LAK on r2SCAN geometries run on amorphous In-Ga oxide (In:Ga = 3:1), In atom (bonded to 6 O; 3.89 Å from the defect) at an O vacancy holding two H (charge 0; as two H on metals; the missing O was bonded to 3 In and 1 Ga; nearest metals Ga at 2.1 Å, In at 2.2 Å, In at 2.2 Å, In at 2.3 Å and In at 3.6 Å) (remark: such values missed their lab check, which had only other elements; a learned potential made the glass) finished: quadrupole coupling C_Q of ¹¹⁵In = 100 MHz
rev-vdW-DF2 run on CH2 adsorbed on Si-terminated MnP-type RhSi(011) (axes b < a < c) precovered with 8.8 CH3 per nm², A = 1.58 nm² (remark: this method missed its lab check on clean surfaces; the layer has a lower arrangement that the search missed; the search may have missed a lower arrangement of the layer) finished: formation energy (against CH4(g) and H2(g)) = 1.58 eV
r2SCAN meta-GGA run on amorphous phase of In-Ga-Zn-O with 5:1:3 cation stoichiometry, O atom (bonded to 1 In and 3 Zn; 3.88 Å from the defect) at interstitial H (charge -1; as a hydroxyl; nearest metals In at 2.5 Å, In at 2.5 Å, Zn at 2.5 Å, In at 2.6 Å and In at 2.7 Å) (remark: not checked against measurements; a learned potential made the glass; it may ionize in a larger cell; metals trap two of the electrons, and in HSE06 such forms are almost never as stable as charge +1; includes a lasting rearrangement of the glass; without the cell's charged background, about 0.2 eV higher per unit of positive charge; with the core hole its sign may differ) finished: initial-state O 1s binding-energy shift (relative to its element's mean in the defect-free film) = 0.04 eV, initial-state O 1s binding-energy shift (relative to the same atom without the defect) = 0.20 eV
LAK ΔSCF on r2SCAN geometries run on Ga2O3 (amorphous), O atom (neighbours Ga at 1.82 Å (which has 4 O), Ga at 1.94 Å (5 O), Ga at 1.98 Å (6 O); 2.28 Å from the defect) at an O vacancy (charge +2; the missing O was bonded to 3 Ga; nearest metals Ga at 2.1 Å, Ga at 2.1 Å, Ga at 2.2 Å, Ga at 3.1 Å and Ga at 3.1 Å) (remark: not checked against measurements; a learned potential made the glass; without the cell's charged background, about 0.2 eV higher per unit of positive charge) finished: core-level O 1s binding-energy shift (relative to its element's mean in the defect-free film) = 0.75 eV
HSE06 hybrid DFT run on an O vacancy near the interface of orthorhombic HfO2(100) on amorphous SiO2, 0.4 Å into the orthorhombic HfO2 from interface 2, at a site bonded to 2 Hf (remark: one site in one model; a metastable level; this method missed its lab check; includes rebonding) finished: vertical level above valence band of orthorhombic HfO2 (charge -2 to -1) = 4.37 eV, relaxation energy after the vertical transition (charge -2 to -1) = 0.79 eV, mass-weighted displacement ΔQ between the charge states (-1/-2) = 6.2 amu^½ Å
rev-vdW-DF2 run on the reaction HCOOH* → CHOH* + O* on Ir(211) precovered with 1.6 (MeCp) per nm², 1.82 nm² cell (remark: not checked against measurements) finished: reaction energy (each species adsorbed separately) = -0.67 eV
transition-state theory on RPBE with r2SCAN+rVV10's prefactor run on a single Ru adatom at a close-packed step of Au(100) (remark: the same calculation in r2SCAN+rVV10 missed its lab check on barriers; the adatom is metastable, as it's lower once it enters or rearranges the surface) finished: rate per path of hopping on the terrace (25 °C) = 7.3e-06 s⁻¹, rate per path of hopping on the terrace (100 °C) = 0.027 s⁻¹, rate per path of hopping on the terrace (250 °C) = 310 s⁻¹, rate per path of hopping on the terrace (400 °C) = 56000 s⁻¹
DFT (PBEsol) run on bare α-Al2O3(0001), band of the antisymmetric Si-C stretch of CH3 bonded to Si (mixed with the rock of CH3 bonded to Si; 2 modes per cell) at the reacting site after the step SiMe3(NMe2) → SiMe3* + NMe2*, 1.4 nm² cell (remark: not checked against measurements; other bonds also changed, which the equation doesn't show; the product may have lower forms) finished: infrared intensity (per cell, field normal to the surface) = 20 km/mol
LAK on r2SCAN geometries run on Si-substituted cubic BN (F-43m) ([Si] = 1.3×10²¹ cm⁻³, 1.56% of B sites), periodic neutral impurities, r2SCAN lattice of the undoped host, spin-orbit coupling neglected (remark: not checked against measurements) finished: Fermi level above the conduction band edge = 0.457 eV
DFT (PBEsol) run on Re grain-boundary diffusion in the Σ = 11 (113)[1-10] symmetric tilt GB of FCC Rh (remark: the same calculation in r2SCAN missed its lab check) finished: migration barrier of the pair of substitutional Re and a vacancy on Rh sites (along [1-10]) = 1.34 eV, migration barrier of the pair of substitutional Re and a vacancy on Rh sites (along [33-2]) = 2.47 eV
r2SCAN+rVV10 run on Ga/Gd co-substituted wurtzite AlN with cation-site fractions of 16.7% Ga and 16.7% Gd, stress-free, single Al32Ga8Gd8N48 special quasirandom structure, collective polarization reversal through the hexagonal-BN-like intermediate finished: spontaneous polarization (half the charge switched along c) = 121.4 μC/cm², mean travel of the anions relative to the cations = 1.189 Å, effective charge of an anion over its travel = -2.98 e
r2SCAN meta-GGA run on amorphous phase of In-Ga-Zn-O with 5:1:6 cation stoichiometry, Ga atom (bonded to 5 O; 3.68 Å from the defect) at an O vacancy holding one H (charge +1; as H on metal; the missing O was bonded to 2 In and 2 Zn; nearest metals Zn at 2.0 Å, In at 2.1 Å, In at 2.1 Å, Ga at 3.7 Å and Ga at 3.7 Å) (remark: such values missed their lab check; a learned potential made the glass; includes a lasting rearrangement of the glass) finished: quadrupole coupling C_Q of ⁷¹Ga = 10.5 MHz, field-gradient asymmetry η = 0.54
r2SCAN + T-matrix and Boltzmann transport run on 4H-SiC, erbium on the silicon site, 4H polytype, quasi-cubic Si site, q = +1, spin moment 2 μ_B, defect density 1e20 cm⁻³, without phonon-carrier scattering, isotropic average (remark: this method missed its lab check on dopants that give free carriers; the defect's scattering is probably a little low; leaves out scattering by the defect's spin or reorientation; rough, as its electronic state depends on the k-points; sensitive to a small gap between the defect's levels) finished: lattice thermal conductivity at 200 K = 159 W/(m K), lattice thermal conductivity at 400 K = 101 W/(m K), lattice thermal conductivity at 600 K = 76.8 W/(m K)
r2SCAN-D4/SMD//B3LYP-D4 run on aqueous cleavage of the Si-O bond of Si-OH at a bridgehead of the cage Si(OSiH2O)3SiH (a cluster model of SiO2) by water, 3 additional explicit water molecules, pure water, associative mechanism (remark: this method missed its lab check) finished: Gibbs energy barrier at 25 °C (largest rise from the reactants or any minimum reached first) = 74.3 kJ/mol, log10 of the Eyring rate per bond in s⁻¹ (25 °C, in pure water) = -0.2
DD-PBE0 on HSE06 geometries run on rutile SnO2, tin monovacancy adjacent to antimony on the tin site, charge -2, spin 1/2, about C1 symmetry, nucleus: O with 3 Sn at 2.07 to 2.09 Å, 2.62 Å from the atom with the most spin (remark: not fully relaxed) finished: isotropic ¹⁷O hyperfine coupling a = -12.9 MHz, axial ¹⁷O hyperfine coupling b (A∥ = a + 2b) = -12.1 MHz, quadrupole coupling eQVzz/h of ¹⁷O = 5.80 MHz, net spin on the atom (in its Voronoi cell) = 0.065 electrons
r2SCAN+rVV10 run on Y adatom on Mo(110) finished: distance to the nearest Mo atom (at its lowest site) = 2.84 Å, height above the clean surface's outermost atom (at its lowest site) = 2.33 Å, Bader charge (at its lowest site) = 1.22 e, magnitude of its Hirshfeld spin moment (at its lowest site) = 0.00 μB
r2SCAN ΔSCF run on amorphous In-Ga-O with In:Ga = 2:1, O atom (neighbours Ga at 1.91 Å (which has 4 O), Ga at 1.98 Å (5 O), In at 2.28 Å (6 O), In at 2.32 Å (6 O)), defect-free, melt-quenched sample 7 (remark: not checked against measurements; a learned potential made the glass) finished: core-level O 1s binding-energy shift (relative to its element's mean in the defect-free film) = 0.76 eV
r2SCAN on HSE06 geometries run on antiferrodistortive TiSrO3, tungsten on the titanium site, charge +1, spin 1/2, about C1 symmetry, nucleus: Ti with 6 O at 1.89 to 2.00 Å, 3.92 Å from the atom with the most spin (remark: some of the distortion may be the host's own) finished: net spin on the atom (in its Voronoi cell) = 0.086 electrons
r2SCAN meta-GGA run on amorphous In-Ga-Zn oxide (In:Ga:Zn = 1:1:2), O atom (of those within 4 Å) whose 1s level changes most at an O vacancy holding two H (charge 0) (remark: such values missed their lab check; a learned potential made the glass; some sites include a lasting rearrangement of the glass) finished: size of the quadrupole coupling C_Q of ¹⁷O (mean over 8 sites) = 2.67 MHz, size of the quadrupole coupling C_Q of ¹⁷O (lowest of 8 sites) = 1.12 MHz, size of the quadrupole coupling C_Q of ¹⁷O (highest of 8 sites) = 5.32 MHz, scatter (1σ) of the size of the quadrupole coupling C_Q of ¹⁷O (over 8 sites) = 1.44 MHz
B3LYP-D4/C-PCM run on TS2, aqueous hydrolysis of Si-N by water in the cluster Si(NH2)3-NH2 (silicon nitride model), 4 further explicit waters, in pure water, associative path; at this point: Si-N breaks finished: Si-N distance (bond to the leaving group) = 2.528 Å, magnitude of the imaginary frequency = 133 cm-1
harmonic transition-state theory on RPBE//rev-vdW-DF2 run on reaction SiCH2CHCH2* → CH2CHCH2* + Si* on Ni/Si-terminated NiSi(010) (axes b < a < c) (remark: the barrier may be too low, as DFT didn't follow the whole path) finished: log10 of the forward rate constant in s⁻¹ (200 °C) = 9.4, log10 of the forward rate constant in s⁻¹ (300 °C) = 10.2, log10 of the forward rate constant in s⁻¹ (400 °C) = 10.8, log10 of the backward rate constant in s⁻¹ (300 °C, per site at unit coverages) = 9.3
r2SCAN+rVV10 run on NH2/H-terminated AlN(10-10) (one NH2 on each surface Al, one H on each surface N), band of the rock of NH2 bonded to Al (2 modes per cell) at the reacting site before the step N-H* + Hf(NEtMe)4 → N-Hf(NEtMe)3* + HNEtMe, simulation cell of 0.9 nm² (remark: less sure, as it couples to atoms that were held) finished: harmonic wavenumber (intensity-weighted mean) = 730 cm-1, harmonic wavenumber with D in place of H = 554 cm-1
r2SCAN with semicore states run on amorphous In-Zn-O with In:Zn = 2:1, In atom (bonded to 5 O at 2.06 to 2.24 Å) (the higher in coupling of 2 such), defect-free, melt-quenched sample 8 (remark: such values missed their lab check, which had only other elements; a learned potential made the glass) finished: quadrupole coupling C_Q of ¹¹⁵In = 94 MHz
r2SCAN+rVV10 run on short-circuited MIM structure (insulator: wurtzite ZnO(0001), electrodes: RuAl(110)), 8 cation planes thick, CsCl-type RuAl strained to fit the film, abrupt single-domain model, at the interface that the polarization points toward (remark: not checked against measurements; the electrode is strained by up to 6.2%; an electrode reconstructed) finished: areal density of contacts from the film's Zn to the electrode's Al = 11.1 per nm², shortest length of contacts from the film's Zn to the electrode's Al = 2.63 Å, mean length of contacts from the film's Zn to the electrode's Al = 2.74 Å, areal density of contacts from the film's Zn to the electrode's Ru = 17.7 per nm², shortest length of contacts from the film's Zn to the electrode's Ru = 2.70 Å, mean length of contacts from the film's Zn to the electrode's Ru = 2.82 Å
r2SCAN ΔSCF on r2SCAN+rVV10 geometries run on α-SiO2(0001) (quartz) with 9.7 geminal Si–OH groups per nm², Si atom (bonded to 2 F, and to O of the surface) of intact adsorbed SiF2, adsorbate coverage of 0.70 per nm² (remark: not checked against measurements) finished: core-level Si 2p3/2 binding-energy shift (relative to Si bonded to 2 F in gaseous SiF2) = -2.19 eV, initial-state part of the Si 2p3/2 shift (relative to Si bonded to 2 F in gaseous SiF2) = -0.80 eV, final-state (screening) part of the Si 2p3/2 shift (relative to Si bonded to 2 F in gaseous SiF2) = -1.39 eV
RPBE//rev-vdW-DF2 run on reaction cyclo[CCCHCHCHCH]* → CCHCHCHCHC* on Mo/Si-terminated tetragonal MoSi2(110) finished: activation barrier from the adsorbed reactant = 2.21 eV
HSE06 hybrid DFT run on Zn_Hf point defect close to the interface of amorphous HfO2 on amorphous InGa3Zn2O8, at a depth of 5.6 Å in amorphous HfO2 from interface 2, 7-fold coordinated by O (remark: one site in one model; a metastable level; involves a charge at which the stack's own anions bond to each other; not converged with the cell's size; this method missed its lab check) finished: transition level above valence band of amorphous InGa3Zn2O8 (+2/+1) = 1.29 eV, transition level below conduction band of amorphous InGa3Zn2O8 (+2/+1) = 1.57 eV, transition level above valence band of amorphous HfO2 (+2/+1) = 1.18 eV, transition level below conduction band of amorphous HfO2 (+2/+1) = 4.37 eV
rev-vdW-DF2 run on CH3C(CH)OH* → CH3C(CH)O* + H* step on the (001) face of Al/Cu-terminated η2-CuAl, indexed with b < c < a (remark: this method missed its lab check) finished: activation barrier from the adsorbed reactant = 0.42 eV
r2SCAN meta-GGA run on amorphous phase of In-Ga-Zn-O with 3:2:1 cation stoichiometry, Ga atom (bonded to 4 O; 3.17 Å from the defect) at interstitial H (charge +1; as a hydroxyl; nearest metals In at 2.5 Å, Zn at 2.5 Å, Zn at 2.8 Å, In at 2.9 Å and In at 3.0 Å) (remark: not checked against measurements; a learned potential made the glass; without the cell's charged background, about 0.2 eV higher per unit of positive charge; with the core hole its sign may differ) finished: initial-state Ga 1s binding-energy shift (relative to its element's mean in the defect-free film) = 0.04 eV, initial-state Ga 1s binding-energy shift (relative to the same atom without the defect) = -0.01 eV
harmonic transition-state theory on r2SCAN+rVV10//rev-vdW-DF2 run on the reaction Ta(CH3)3Cl2* + H* → Ta(CH3)3Cl* + HCl* on N-terminated ε-TaN(10-11) (remark: the same calculation in rev-vdW-DF2 missed its lab check on barriers; a much lower path may exist; only an estimate, as no saddle converged; a reactant or product has no intact minimum) finished: log10 of the forward rate constant in s⁻¹ (200 °C, per site at unit coverages) = -15.5, log10 of the forward rate constant in s⁻¹ (300 °C, per site at unit coverages) = -10.3, log10 of the forward rate constant in s⁻¹ (400 °C, per site at unit coverages) = -6.7
r2SCAN meta-GGA run on Mg/Sn co-substituted wurtzite GaN with cation-site fractions of 12.5% Mg and 12.5% Sn, σ = 0, single SQS configuration, Ga36Mg6Sn6N48 (remark: not checked against measurements) finished: static permittivity perpendicular to c (at fixed strain) = 10.14, static permittivity along c (at fixed strain) = 11.45
RPBE//rev-vdW-DF2 run on reaction 5 HfN(s) + Hf(N(CH3)2)3Cp(g) → 2 Hf3N4(s) + 21/4 C(s) + 23/4 CH4(g) (remark: this method missed its lab check, putting depositions too far uphill) finished: electronic reaction energy = -5.91 eV, reaction free energy with each gas at 1 bar (200 °C) = -8.87 eV, reaction free energy with each gas at 1 bar (300 °C) = -9.39 eV, reaction free energy with each gas at 1 bar (400 °C) = -9.90 eV